{"compound": "Th2Zr3Si4", "space_group": "P21/c", "system": "(110) surface", "method": "RPBE", "remark": "on the ThSi2 side of (110), nearest to Th", "E_a(N2(g) dissociative adsorption, RPBE) [eV]": 0.03}
{"compound": "LaBaSi2", "space_group": "Cmcm, No. 63", "system": "(0 1 0) surface plane", "method": "RPBE", "remark": "on (010), next to Ba, La and Si", "E_a(N2(g) dissociative adsorption, RPBE) [eV]": 1.06, "DFT-RPBE N2 dissociation barrier relative to the adsorbed molecule [eV]": 1.66, "E_TS for N2 dissociation in RPBE [eV]": 1.059}
{"compound": "Hf2ZnN", "space_group": "P63/mmc", "system": "(0001) surface", "method": "RPBE", "remark": "on the Hf side of (0001), with the saddle 1.31 eV below the gas", "E_a(N2(g) dissociative adsorption, RPBE) [eV]": 0.00}
{"compound": "AlTh4Ge", "space_group": "I422, No. 97", "system": "(1 1 0) surface plane", "method": "RPBE", "remark": "on the second side of (110)", "E_a(N2(g) dissociative adsorption, RPBE) [eV]": 0.00}
{"compound": "Hf3GaN2", "space_group": "P6_3/mmc, No. 194", "system": "(10-10) surface plane", "method": "RPBE", "remark": "on (10−10), next to Ga and Hf", "E_a(N2(g) dissociative adsorption, RPBE) [eV]": 1.14, "RPBE dissociative adsorption energy of N2 (adjacent fragments) [eV]": -1.72}
{"compound": "GaTi6Si", "space_group": "P-6m2, No. 187", "system": "(20-21) surface plane", "method": "RPBE", "remark": "on the Ti3Ga side of (20−21)", "E_a(N2(g) dissociative adsorption, RPBE) [eV]": 0.00}
{"compound": "AlNbTi2", "space_group": "Cmcm, No. 63", "system": "(1 1 0) surface plane", "method": "RPBE", "remark": "on (110), with the saddle 1.59 eV below the gas", "E_a(N2(g) dissociative adsorption, RPBE) [eV]": 0.00}
{"compound": "Na2AgIn3", "space_group": "Cm", "system": "(10-1) surface", "method": "RPBE", "remark": "on the second side of (10−1), next to Ag, In and Na", "E_a(N2(g) dissociative adsorption, RPBE) [eV]": 4.12, "DFT-RPBE N2 dissociation barrier relative to the adsorbed molecule [eV]": 4.19, "E_TS for N2 dissociation in RPBE [eV]": 4.122}
{"compound": "MnB4", "space_group": "Pnnm", "system": "(101) surface", "method": "RPBE", "remark": "on (101), next to B and Mn", "E_a(N2(g) dissociative adsorption, RPBE) [eV]": 1.83, "E_TS for N2 dissociation in RPBE [eV]": 1.827}
{"compound": "Th4GeAs3", "space_group": "Pm-3m", "system": "(100) surface", "method": "RPBE", "remark": "on the Th2GeAs side of (100), next to Ge and Th", "E_a(N2(g) dissociative adsorption, RPBE) [eV]": 1.08, "DFT-RPBE N2 dissociation barrier relative to the adsorbed molecule [eV]": 1.24, "E_TS for N2 dissociation in RPBE [eV]": 1.079, "RPBE dissociative adsorption energy of N2 (adjacent fragments) [eV]": -0.56}